Computed values

Compound, Space group, System, Functional, Remark, Bulk modulus [GPa], experiment
Cr2CoPb, Fm-3m, -, SevenNet-l3i5 (machine-learned potential), -, 123, -
InSb, -, lattice fixed to that of GaSb, r2SCAN, -, 103, "unstrained InSb (zincblende, F-43m): bulk modulus 46 GPa"
orthorhombic Al3As2Sb, "Imm2, #44", -, PET-MAD-S 1.6+D3(BJ) (machine-learned potential), -, 62, -
orthorhombic FePdB2, "Pmc21, #26", -, SevenNet-l3i5 (machine-learned potential), doubtful: it relaxed to a cell whose proportions differ from the given one's by over 8%, 217, -
rock-salt CdS, -, -, PBE, -, 73, CdS (P63mc): bulk modulus 59 GPa
hexagonal Co3Pd, "P-6m2, #187", -, MACE-MPA-0 (machine-learned potential), -, 190, -
Li3As, P63/mmc, -, PBE, -, 35, -
tetragonal NaCuS, "P4/nmm, #129", -, r2SCAN, -, 55, -